HSE06 gives the point defect Lu_Sr in orthorhombic strontium stannate (space group Pnma) (substituted fraction x = 1/8) (remark: doubtful: it includes the strain energy of another functional's geometry) a substitution energy of 0.04 eV.
PET-MAD-S 1.6 (machine-learned potential) predicts that the point defect Sc_Y in cubic RhYSb (space group F-43m) (substituted fraction x = 1/8) has a substitution energy of 0.12 eV.
SevenNet-0 (machine-learned potential) predicts that Pb substituting for Ga in InGa2AlAs4 (space group I-42m) (1 in 10) has a substitution energy of 1.15 eV.
HSE06 gives the point defect Ti_Sc (7-fold site) in rhombohedral Ir3Sc4 (space group R-3m) (substituted fraction x = 1/16) a substitution energy of 0.11 eV.